{"formula": "Sn2Si3GeC4", "sg": "P3m1", "xc": "SevenNet-0 (machine-learned potential)", "remark": "doubtful: the cell and its end members may not have kept one structure", "energy of mixing from Sn2Si3C5 and Sn2Si3Ge5 in the P3m1 structure [meV/atom]": 5.166}
{"formula": "C1 Ge4 Si3 Sn2", "sg": "P3m1, trigonal", "xc": "PBEsol", "remark": "doubtful: it includes the strain energy of another functional's geometry", "energy of mixing from Sn2Si3C5 and Sn2Si3Ge5 in the P3m1 structure [meV/atom]": 239.7}